Relaxed structures from a DFT study of NO adsorbed on Mo(110) precovered with 2.3 acac per nm²

They can include metastable forms and reference structures, such as a clean host or a free molecule. Learned potentials proposed many of the starting structures, and made any amorphous part.

A slab (C20H28Mo100NO9), relaxed in rev-vdW-DF2 with the first 50 atoms held:
158
Lattice="13.6343 0 0 -4.5448 12.8545 0 0 0 25" pbc="T T F"
Mo 0 0 6
Mo 2.727 0 6
Mo 5.454 0 6
Mo 8.181 0 6
Mo 10.907 0 6
Mo -0.909 2.571 6
Mo 1.818 2.571 6
Mo 4.545 2.571 6
Mo 7.272 2.571 6
Mo 9.998 2.571 6
Mo -1.818 5.142 6
Mo 0.909 5.142 6
Mo 3.636 5.142 6
Mo 6.363 5.142 6
Mo 9.089 5.142 6
Mo -2.727 7.713 6
Mo 0 7.713 6
Mo 2.727 7.713 6
Mo 5.454 7.713 6
Mo 8.181 7.713 6
Mo -3.636 10.284 6
Mo -0.909 10.284 6
Mo 1.818 10.284 6
Mo 4.545 10.284 6
Mo 7.272 10.284 6
Mo 0.909 1.286 8.226
Mo 3.636 1.286 8.226
Mo 6.363 1.286 8.226
Mo 9.089 1.286 8.226
Mo 11.816 1.286 8.226
Mo 0 3.856 8.226
Mo 2.727 3.856 8.226
Mo 5.454 3.856 8.226
Mo 8.181 3.856 8.226
Mo 10.907 3.856 8.226
Mo -0.909 6.427 8.226
Mo 1.818 6.427 8.226
Mo 4.545 6.427 8.226
Mo 7.272 6.427 8.226
Mo 9.999 6.427 8.226
Mo -1.818 8.998 8.226
Mo 0.909 8.998 8.226
Mo 3.636 8.998 8.226
Mo 6.363 8.998 8.226
Mo 9.089 8.998 8.226
Mo -2.727 11.569 8.226
Mo 0 11.569 8.226
Mo 2.727 11.569 8.226
Mo 5.454 11.569 8.226
Mo 8.181 11.569 8.226
Mo 0.001 0.013 10.419
Mo 10.916 0.012 10.394
Mo -0.901 2.575 10.446
Mo -1.801 5.137 10.441
Mo 0.942 5.175 10.386
Mo 3.649 5.152 10.409
Mo 6.368 5.156 10.435
Mo 2.72 7.727 10.421
Mo 5.442 7.71 10.434
Mo 10.911 7.676 10.412
Mo 1.849 10.321 10.431
Mo 0.927 12.853 10.445
Mo 8.221 0.015 10.467
Mo 1.825 2.551 10.516
Mo 4.524 2.555 10.496
Mo 7.255 2.559 10.47
Mo 9.988 2.589 10.529
Mo 9.096 5.118 10.522
Mo -0.026 7.729 10.476
Mo 8.187 7.707 10.475
Mo -0.915 10.271 10.478
Mo 4.549 10.287 10.489
Mo 7.25 10.292 10.461
Mo 9.996 10.279 10.455
Mo -1.832 12.84 10.466
Mo 4.528 6.442 12.539
Mo 6.34 1.17 12.598
Mo 11.825 1.272 12.581
Mo 0.022 3.966 12.552
Mo 1.857 6.405 12.556
Mo 7.169 6.382 12.645
Mo -0.855 6.47 12.627
Mo 9.111 8.935 12.561
Mo 0.95 8.977 12.593
Mo 3.623 8.98 12.621
Mo 8.169 11.52 12.596
Mo -2.812 11.566 12.613
Mo 3.658 1.195 12.687
Mo 9.162 1.376 12.686
Mo 5.401 3.838 12.657
Mo 8.041 3.835 12.69
Mo 2.712 3.972 12.702
Mo 9.975 6.362 12.679
Mo -1.999 8.936 12.711
Mo 6.302 8.936 12.665
Mo -0.011 11.48 12.66
Mo 2.705 11.574 12.65
Mo 5.501 11.675 12.698
Mo 0.91 1.194 12.771
Mo 10.959 3.844 12.853
N 12.588 2.945 13.83
O 7.822 9.882 14.036
O 2.377 1.896 14.185
O -2.124 10.437 14.247
O 5.094 1.511 14.258
O 12.959 1.619 14.299
O 8.813 2.8 14.338
O 7.73 5.315 14.322
O -1.064 7.869 14.289
O 3.229 10.335 14.31
C 5.597 10.358 14.47
C 6.955 10.929 14.535
C 8.974 5.904 14.65
C 0.16 8.492 14.624
C 4.356 11.111 14.639
C 5.236 2.852 14.684
C 2.608 3.18 14.736
C 3.997 3.636 14.726
H 5.528 9.241 14.694
C 0.208 9.945 14.717
C -0.865 10.934 14.672
C 9.958 3.463 14.806
C 10.054 4.919 14.795
H 1.101 10.293 15.247
H 4.109 4.559 15.304
H 1.095 6.653 15.275
H 10.893 5.277 15.403
H 8.095 7.684 15.509
H 0.652 3.393 15.63
C 0.961 7.692 15.627
H 8.585 11.886 15.582
H 3.15 12.58 15.646
H -1.73 12.668 15.623
H 10.836 1.686 15.654
H 7.08 2.438 15.727
C 8.86 6.934 15.754
H 1.952 8.139 15.786
C 7.54 11.59 15.761
C -0.979 11.893 15.833
C 4.077 12.009 15.819
C 10.606 2.721 15.945
C 6.139 2.98 15.886
C 1.711 3.523 15.892
H 9.819 7.455 15.895
H -0.018 12.395 16.012
H 6.982 12.496 16.022
H 4.885 12.73 15.985
H 6.387 4.035 16.07
H 1.874 4.564 16.2
H 11.541 3.201 16.259
H 0.423 7.652 16.594
H 7.512 10.893 16.619
H 8.582 6.444 16.707
H -1.274 11.349 16.749
H 3.949 11.404 16.737
H 5.629 2.571 16.779
H 9.91 2.703 16.803
H 1.942 2.867 16.753

A slab (C20H28Mo100NO9), relaxed in rev-vdW-DF2 with the first 50 atoms held:
158
Lattice="13.6343 0 0 -4.5448 12.8545 0 0 0 25" pbc="T T F"
Mo 0 0 6
Mo 2.727 0 6
Mo 5.454 0 6
Mo 8.181 0 6
Mo 10.907 0 6
Mo -0.909 2.571 6
Mo 1.818 2.571 6
Mo 4.545 2.571 6
Mo 7.272 2.571 6
Mo 9.998 2.571 6
Mo -1.818 5.142 6
Mo 0.909 5.142 6
Mo 3.636 5.142 6
Mo 6.363 5.142 6
Mo 9.089 5.142 6
Mo -2.727 7.713 6
Mo 0 7.713 6
Mo 2.727 7.713 6
Mo 5.454 7.713 6
Mo 8.181 7.713 6
Mo -3.636 10.284 6
Mo -0.909 10.284 6
Mo 1.818 10.284 6
Mo 4.545 10.284 6
Mo 7.272 10.284 6
Mo 0.909 1.286 8.226
Mo 3.636 1.286 8.226
Mo 6.363 1.286 8.226
Mo 9.089 1.286 8.226
Mo 11.816 1.286 8.226
Mo 0 3.856 8.226
Mo 2.727 3.856 8.226
Mo 5.454 3.856 8.226
Mo 8.181 3.856 8.226
Mo 10.907 3.856 8.226
Mo -0.909 6.427 8.226
Mo 1.818 6.427 8.226
Mo 4.545 6.427 8.226
Mo 7.272 6.427 8.226
Mo 9.999 6.427 8.226
Mo -1.818 8.998 8.226
Mo 0.909 8.998 8.226
Mo 3.636 8.998 8.226
Mo 6.363 8.998 8.226
Mo 9.089 8.998 8.226
Mo -2.727 11.569 8.226
Mo 0 11.569 8.226
Mo 2.727 11.569 8.226
Mo 5.454 11.569 8.226
Mo 8.181 11.569 8.226
Mo 0.001 0.014 10.419
Mo 10.916 0.012 10.394
Mo -0.901 2.575 10.446
Mo -1.801 5.137 10.441
Mo 0.942 5.176 10.386
Mo 3.648 5.152 10.41
Mo 6.368 5.156 10.435
Mo 2.72 7.727 10.421
Mo 5.442 7.711 10.434
Mo 10.911 7.676 10.412
Mo 1.849 10.321 10.431
Mo 0.927 12.853 10.445
Mo 8.221 0.015 10.467
Mo 1.825 2.552 10.516
Mo 4.524 2.555 10.495
Mo 7.255 2.559 10.47
Mo 9.988 2.589 10.529
Mo 9.096 5.118 10.522
Mo -0.026 7.73 10.476
Mo 8.187 7.707 10.475
Mo -0.915 10.271 10.477
Mo 4.549 10.287 10.489
Mo 7.25 10.292 10.461
Mo 9.996 10.279 10.455
Mo -1.832 12.84 10.466
Mo 4.527 6.443 12.54
Mo 6.34 1.17 12.599
Mo 11.825 1.272 12.581
Mo 0.022 3.967 12.552
Mo 1.856 6.406 12.557
Mo 7.169 6.382 12.645
Mo -0.856 6.471 12.627
Mo 9.112 8.935 12.56
Mo 0.95 8.978 12.592
Mo 3.624 8.981 12.622
Mo 8.169 11.52 12.596
Mo -2.812 11.566 12.612
Mo 3.658 1.196 12.687
Mo 9.162 1.377 12.686
Mo 5.402 3.838 12.656
Mo 8.041 3.835 12.691
Mo 2.713 3.973 12.702
Mo 9.974 6.363 12.679
Mo -1.999 8.936 12.712
Mo 6.302 8.936 12.665
Mo -0.01 11.48 12.661
Mo 2.705 11.574 12.651
Mo 5.501 11.675 12.697
Mo 0.91 1.195 12.771
Mo 10.959 3.845 12.854
N 12.589 2.946 13.83
O 7.823 9.882 14.035
O 2.377 1.901 14.184
O -2.122 10.437 14.246
O 5.094 1.512 14.259
O 12.958 1.619 14.299
O 8.813 2.801 14.338
O 7.729 5.315 14.322
O -1.063 7.869 14.29
O 3.229 10.336 14.311
C 5.598 10.359 14.469
C 6.955 10.931 14.535
C 8.972 5.905 14.649
C 0.162 8.491 14.623
C 4.357 11.112 14.639
C 5.237 2.853 14.684
C 2.609 3.183 14.736
C 3.999 3.638 14.724
H 5.529 9.242 14.695
C 0.209 9.944 14.72
C -0.863 10.934 14.673
C 9.958 3.464 14.806
C 10.053 4.921 14.794
H 4.112 4.562 15.301
H 1.105 6.651 15.263
H 1.102 10.292 15.25
H 10.891 5.28 15.402
H 8.091 7.684 15.508
H 0.653 3.395 15.628
C 0.966 7.688 15.621
H 8.585 11.892 15.579
H 3.152 12.582 15.644
H -1.728 12.67 15.621
H 10.835 1.689 15.657
H 7.079 2.437 15.73
C 8.858 6.935 15.754
H 1.955 8.137 15.783
C 7.541 11.592 15.76
C -0.978 11.894 15.832
C 4.079 12.013 15.818
C 10.605 2.724 15.946
C 6.139 2.981 15.887
C 1.711 3.527 15.891
H 9.816 7.457 15.893
H -0.016 12.396 16.011
H 6.98 12.496 16.023
H 4.887 12.735 15.979
H 6.389 4.036 16.068
H 1.872 4.571 16.195
H 11.541 3.204 16.259
H 0.429 7.64 16.589
H 7.517 10.895 16.617
H 8.581 6.444 16.706
H 3.954 11.41 16.737
H 5.627 2.575 16.779
H 9.909 2.707 16.804
H 1.944 2.876 16.754
H -1.273 11.352 16.75

A slab (C20H28Mo100NO9), relaxed in rev-vdW-DF2 with the first 50 atoms held:
158
Lattice="13.6343 0 0 -4.5448 12.8545 0 0 0 25" pbc="T T F"
Mo 0 0 6
Mo 2.727 0 6
Mo 5.454 0 6
Mo 8.181 0 6
Mo 10.907 0 6
Mo -0.909 2.571 6
Mo 1.818 2.571 6
Mo 4.545 2.571 6
Mo 7.272 2.571 6
Mo 9.998 2.571 6
Mo -1.818 5.142 6
Mo 0.909 5.142 6
Mo 3.636 5.142 6
Mo 6.363 5.142 6
Mo 9.089 5.142 6
Mo -2.727 7.713 6
Mo 0 7.713 6
Mo 2.727 7.713 6
Mo 5.454 7.713 6
Mo 8.181 7.713 6
Mo -3.636 10.284 6
Mo -0.909 10.284 6
Mo 1.818 10.284 6
Mo 4.545 10.284 6
Mo 7.272 10.284 6
Mo 0.909 1.286 8.226
Mo 3.636 1.286 8.226
Mo 6.363 1.286 8.226
Mo 9.089 1.286 8.226
Mo 11.816 1.286 8.226
Mo 0 3.856 8.226
Mo 2.727 3.856 8.226
Mo 5.454 3.856 8.226
Mo 8.181 3.856 8.226
Mo 10.907 3.856 8.226
Mo -0.909 6.427 8.226
Mo 1.818 6.427 8.226
Mo 4.545 6.427 8.226
Mo 7.272 6.427 8.226
Mo 9.999 6.427 8.226
Mo -1.818 8.998 8.226
Mo 0.909 8.998 8.226
Mo 3.636 8.998 8.226
Mo 6.363 8.998 8.226
Mo 9.089 8.998 8.226
Mo -2.727 11.569 8.226
Mo 0 11.569 8.226
Mo 2.727 11.569 8.226
Mo 5.454 11.569 8.226
Mo 8.181 11.569 8.226
Mo 5.479 0.02 10.419
Mo 8.193 0.015 10.41
Mo 9.088 5.138 10.443
Mo 11.812 5.149 10.409
Mo 6.378 5.159 10.397
Mo 5.45 7.691 10.418
Mo 10.907 7.691 10.439
Mo -3.606 10.316 10.42
Mo 1.804 10.313 10.449
Mo -4.521 12.853 10.444
Mo 2.759 0.013 10.457
Mo 10.011 2.544 10.476
Mo 1.807 2.559 10.459
Mo 4.529 2.582 10.491
Mo 7.277 2.576 10.455
Mo 12.707 2.561 10.489
Mo 3.637 5.122 10.483
Mo 0.902 5.165 10.47
Mo 0.001 7.706 10.472
Mo 2.722 7.742 10.464
Mo 8.154 7.728 10.473
Mo -0.901 10.284 10.48
Mo 4.538 10.293 10.464
Mo 7.265 10.272 10.478
Mo 6.357 12.835 10.463
Mo 6.422 1.287 12.542
Mo 3.636 8.975 12.548
Mo 0.869 1.175 12.624
Mo 3.709 1.346 12.643
Mo -0.06 3.828 12.606
Mo 8.109 3.919 12.573
Mo 4.514 6.347 12.636
Mo 10 6.388 12.583
Mo 7.313 6.456 12.649
Mo -1.909 9.04 12.619
Mo 9.125 8.983 12.604
Mo 5.38 11.55 12.612
Mo -2.759 11.595 12.648
Mo 2.715 11.572 12.636
Mo 11.852 1.212 12.658
Mo 9.083 1.298 12.659
Mo 2.661 3.783 12.665
Mo 5.566 3.911 12.694
Mo 10.865 3.946 12.687
Mo 1.896 6.297 12.745
Mo -0.943 6.477 12.715
Mo 0.781 8.934 12.735
Mo 6.184 8.93 12.698
Mo 8.155 11.478 12.655
Mo 0.024 11.636 12.686
N 0.579 7.305 13.915
O 10.526 1.987 14.105
O 2.349 9.923 14.051
O -0.391 1.459 14.291
O 3.597 2.761 14.281
O 7.114 7.865 14.28
O -2.261 10.415 14.341
O 5.989 10.415 14.267
O 2.238 5.049 14.39
C 0.105 10.415 14.525
C 1.475 10.988 14.536
C 4.665 4.965 14.619
C 8.329 8.508 14.624
C -1.131 11.212 14.627
C -0.224 2.8 14.686
C 10.809 3.222 14.732
C 4.745 3.478 14.676
C 12.209 3.622 14.739
C 3.404 5.763 14.652
O -0.457 6.825 14.697
C 8.346 9.967 14.699
C 7.247 10.934 14.66
H 0.013 9.378 14.919
H 5.452 5.426 15.229
H 9.228 10.335 15.233
H -1.271 4.56 15.285
H 9.274 6.689 15.301
H 8.821 3.508 15.496
H 5.746 1.809 15.601
H 1.694 2.457 15.636
C 9.133 7.731 15.641
H 3.096 11.98 15.584
H -2.352 12.691 15.601
H 6.372 12.663 15.609
H 2.385 7.361 15.704
C 5.458 2.844 15.843
C 9.867 3.583 15.84
C 3.278 6.731 15.812
H 10.123 8.183 15.791
C 2.066 11.639 15.768
C 7.138 11.901 15.815
C -1.402 12.16 15.771
H 3.932 0.061 15.868
C 0.727 2.93 15.852
H 4.162 7.383 15.865
H 8.093 12.42 15.977
H 6.372 3.401 16.09
H 0.909 3.986 16.087
H 1.467 12.507 16.068
H 10.05 4.613 16.175
H 8.599 7.702 16.61
H 2.078 10.915 16.604
H 0.275 2.439 16.735
H 4.8 2.829 16.733
H 10.003 2.904 16.702
H 6.862 11.36 16.74
H -1.478 11.601 16.723
H 3.198 6.167 16.76

A slab (C20H28Mo100NO9), relaxed in rev-vdW-DF2 with the first 50 atoms held:
158
Lattice="13.6343 0 0 -4.5448 12.8545 0 0 0 25" pbc="T T F"
Mo 0 0 6
Mo 2.727 0 6
Mo 5.454 0 6
Mo 8.181 0 6
Mo 10.907 0 6
Mo -0.909 2.571 6
Mo 1.818 2.571 6
Mo 4.545 2.571 6
Mo 7.272 2.571 6
Mo 9.998 2.571 6
Mo -1.818 5.142 6
Mo 0.909 5.142 6
Mo 3.636 5.142 6
Mo 6.363 5.142 6
Mo 9.089 5.142 6
Mo -2.727 7.713 6
Mo 0 7.713 6
Mo 2.727 7.713 6
Mo 5.454 7.713 6
Mo 8.181 7.713 6
Mo -3.636 10.284 6
Mo -0.909 10.284 6
Mo 1.818 10.284 6
Mo 4.545 10.284 6
Mo 7.272 10.284 6
Mo 0.909 1.286 8.226
Mo 3.636 1.286 8.226
Mo 6.363 1.286 8.226
Mo 9.089 1.286 8.226
Mo 11.816 1.286 8.226
Mo 0 3.856 8.226
Mo 2.727 3.856 8.226
Mo 5.454 3.856 8.226
Mo 8.181 3.856 8.226
Mo 10.907 3.856 8.226
Mo -0.909 6.427 8.226
Mo 1.818 6.427 8.226
Mo 4.545 6.427 8.226
Mo 7.272 6.427 8.226
Mo 9.999 6.427 8.226
Mo -1.818 8.998 8.226
Mo 0.909 8.998 8.226
Mo 3.636 8.998 8.226
Mo 6.363 8.998 8.226
Mo 9.089 8.998 8.226
Mo -2.727 11.569 8.226
Mo 0 11.569 8.226
Mo 2.727 11.569 8.226
Mo 5.454 11.569 8.226
Mo 8.181 11.569 8.226
Mo 5.479 0.02 10.419
Mo 8.193 0.015 10.409
Mo 9.088 5.138 10.443
Mo 11.812 5.149 10.408
Mo 6.378 5.159 10.397
Mo 5.45 7.691 10.418
Mo 10.907 7.691 10.439
Mo -3.606 10.316 10.42
Mo 1.804 10.313 10.448
Mo -4.52 12.853 10.444
Mo 2.759 0.013 10.457
Mo 10.011 2.545 10.477
Mo 1.807 2.559 10.459
Mo 4.529 2.582 10.491
Mo 7.278 2.576 10.455
Mo 12.707 2.561 10.489
Mo 3.638 5.122 10.483
Mo 0.902 5.165 10.471
Mo 0.001 7.706 10.471
Mo 2.722 7.742 10.464
Mo 8.154 7.728 10.474
Mo -0.901 10.284 10.48
Mo 4.538 10.293 10.464
Mo 7.265 10.272 10.479
Mo 6.357 12.836 10.463
Mo 6.422 1.287 12.542
Mo 3.635 8.975 12.548
Mo 0.869 1.175 12.624
Mo 3.709 1.346 12.643
Mo -0.06 3.828 12.606
Mo 8.11 3.919 12.574
Mo 4.514 6.347 12.635
Mo 10 6.388 12.583
Mo 7.313 6.455 12.649
Mo -1.908 9.041 12.619
Mo 9.125 8.982 12.605
Mo 5.379 11.549 12.611
Mo -2.76 11.594 12.648
Mo 2.715 11.572 12.636
Mo 11.852 1.212 12.658
Mo 9.083 1.298 12.659
Mo 2.661 3.783 12.665
Mo 5.567 3.911 12.694
Mo 10.864 3.946 12.686
Mo 1.896 6.297 12.744
Mo -0.943 6.477 12.714
Mo 0.781 8.934 12.735
Mo 6.184 8.931 12.697
Mo 8.156 11.478 12.655
Mo 0.024 11.637 12.686
N 0.579 7.304 13.915
O 10.525 1.986 14.106
O 2.348 9.922 14.051
O -0.392 1.46 14.291
O 3.596 2.761 14.281
O 7.115 7.866 14.279
O -2.261 10.416 14.341
O 5.99 10.415 14.267
O 2.239 5.05 14.39
C 0.105 10.415 14.525
C 1.475 10.988 14.535
C 4.666 4.964 14.619
C 8.33 8.508 14.625
C -1.131 11.212 14.627
C -0.226 2.801 14.686
C 10.807 3.222 14.731
C 4.744 3.477 14.676
C 12.207 3.623 14.74
C 3.406 5.763 14.652
O -0.457 6.824 14.697
C 8.346 9.967 14.699
C 7.248 10.935 14.66
H 0.012 9.378 14.918
H 5.453 5.425 15.228
H 9.228 10.336 15.232
H -1.274 4.561 15.286
H 9.273 6.69 15.306
H 8.817 3.507 15.494
H 5.743 1.808 15.602
H 1.693 2.459 15.637
C 9.131 7.733 15.644
H 3.099 11.976 15.582
H -2.352 12.692 15.601
H 6.374 12.665 15.609
H 2.389 7.363 15.703
C 5.456 2.844 15.844
C 9.863 3.584 15.837
C 3.281 6.732 15.812
H 10.121 8.185 15.796
C 2.068 11.638 15.766
C 7.138 11.901 15.816
C -1.402 12.16 15.772
H 3.933 0.06 15.871
C 0.725 2.931 15.852
H 4.166 7.382 15.864
H 8.094 12.418 15.979
H 6.371 3.399 16.09
H 0.906 3.987 16.088
H 1.472 12.508 16.066
H 10.044 4.614 16.171
H 8.595 7.705 16.612
H 2.079 10.915 16.603
H 0.273 2.44 16.735
H 4.798 2.83 16.734
H 10 2.906 16.702
H 6.86 11.361 16.74
H -1.48 11.6 16.722
H 3.2 6.168 16.759

A slab (C20H28Mo100O8), relaxed in rev-vdW-DF2 with the first 50 atoms held:
156
Lattice="13.6343 0 0 -4.5448 12.8545 0 0 0 25" pbc="T T F"
Mo 0 0 6
Mo 2.727 0 6
Mo 5.454 0 6
Mo 8.181 0 6
Mo 10.907 0 6
Mo -0.909 2.571 6
Mo 1.818 2.571 6
Mo 4.545 2.571 6
Mo 7.272 2.571 6
Mo 9.998 2.571 6
Mo -1.818 5.142 6
Mo 0.909 5.142 6
Mo 3.636 5.142 6
Mo 6.363 5.142 6
Mo 9.089 5.142 6
Mo -2.727 7.713 6
Mo 0 7.713 6
Mo 2.727 7.713 6
Mo 5.454 7.713 6
Mo 8.181 7.713 6
Mo -3.636 10.284 6
Mo -0.909 10.284 6
Mo 1.818 10.284 6
Mo 4.545 10.284 6
Mo 7.272 10.284 6
Mo 0.909 1.286 8.226
Mo 3.636 1.286 8.226
Mo 6.363 1.286 8.226
Mo 9.089 1.286 8.226
Mo 11.816 1.286 8.226
Mo 0 3.856 8.226
Mo 2.727 3.856 8.226
Mo 5.454 3.856 8.226
Mo 8.181 3.856 8.226
Mo 10.907 3.856 8.226
Mo -0.909 6.427 8.226
Mo 1.818 6.427 8.226
Mo 4.545 6.427 8.226
Mo 7.272 6.427 8.226
Mo 9.999 6.427 8.226
Mo -1.818 8.998 8.226
Mo 0.909 8.998 8.226
Mo 3.636 8.998 8.226
Mo 6.363 8.998 8.226
Mo 9.089 8.998 8.226
Mo -2.727 11.569 8.226
Mo 0 11.569 8.226
Mo 2.727 11.569 8.226
Mo 5.454 11.569 8.226
Mo 8.181 11.569 8.226
Mo 0.011 0.011 10.408
Mo 10.934 0.028 10.424
Mo 0.908 5.139 10.444
Mo -1.811 5.154 10.406
Mo 3.647 5.155 10.41
Mo 6.372 5.152 10.443
Mo 2.714 7.712 10.423
Mo 5.442 7.715 10.435
Mo 10.91 7.685 10.409
Mo 1.848 10.314 10.429
Mo 0.934 12.853 10.446
Mo 8.219 0.003 10.459
Mo 1.838 2.549 10.493
Mo -0.9 2.577 10.455
Mo 4.534 2.56 10.497
Mo 7.253 2.557 10.469
Mo 9.967 2.584 10.499
Mo 9.079 5.119 10.505
Mo -0.026 7.725 10.478
Mo 8.183 7.707 10.479
Mo -0.912 10.269 10.478
Mo 4.551 10.289 10.485
Mo 7.254 10.297 10.469
Mo 9.992 10.281 10.462
Mo -1.824 12.834 10.458
Mo 11.876 1.285 12.538
Mo 4.538 6.442 12.544
Mo 6.357 1.179 12.606
Mo -0.045 3.913 12.579
Mo 1.853 6.396 12.572
Mo 7.174 6.387 12.639
Mo 9.1 8.938 12.565
Mo 0.955 8.976 12.595
Mo 3.626 8.976 12.62
Mo -2.794 11.544 12.595
Mo 2.712 11.572 12.648
Mo 8.189 11.569 12.64
Mo 3.652 1.168 12.687
Mo 0.919 1.304 12.656
Mo 9.143 1.37 12.664
Mo 5.396 3.843 12.666
Mo 8.071 3.828 12.706
Mo 11.029 3.892 12.679
Mo 2.687 3.966 12.685
Mo 9.991 6.38 12.662
Mo -0.865 6.452 12.653
Mo -1.985 8.927 12.707
Mo 6.316 8.95 12.667
Mo -0.007 11.486 12.656
Mo 5.501 11.674 12.704
O 7.839 9.904 14.046
O 5.093 1.528 14.248
O 2.339 1.742 14.238
O -2.123 10.431 14.245
O 9.021 2.806 14.305
O 7.906 5.324 14.284
O -1.03 7.873 14.285
O 3.238 10.336 14.313
C 5.608 10.36 14.48
C 0.185 8.508 14.632
C 6.963 10.937 14.558
C 4.364 11.113 14.64
C 5.177 2.873 14.685
C 2.531 3.069 14.692
C 10.217 3.448 14.696
C 9.151 5.867 14.678
H 5.539 9.246 14.71
C 0.215 9.962 14.715
C -0.869 10.939 14.67
C 3.897 3.575 14.763
C 10.237 4.901 14.785
H 1.103 10.322 15.244
H 3.957 4.505 15.338
H 11.1 5.278 15.344
H 1.14 6.684 15.29
H 11.212 1.647 15.351
H 0.513 3.294 15.413
H 8.277 7.656 15.515
H 7.092 2.576 15.641
C 0.987 7.721 15.642
H 8.568 11.905 15.642
H 3.14 12.57 15.638
H -1.745 12.664 15.632
C 10.984 2.658 15.727
C 6.122 3.047 15.85
C 1.546 3.461 15.763
C 9.028 6.897 15.778
H 1.97 8.182 15.807
C 7.537 11.556 15.812
C -0.988 11.893 15.834
C 4.087 12.032 15.806
H 9.991 7.407 15.935
H 4.876 12.783 15.93
H 11.934 3.15 15.977
H 6.304 4.115 16.037
H 1.654 4.521 16.029
H -0.03 12.404 16.009
H 6.936 12.416 16.131
H 0.444 7.674 16.606
H 7.546 10.813 16.629
H 10.383 2.559 16.652
H 1.707 2.85 16.671
H 8.726 6.415 16.727
H 4 11.45 16.743
H 5.688 2.595 16.761
H -1.27 11.342 16.751
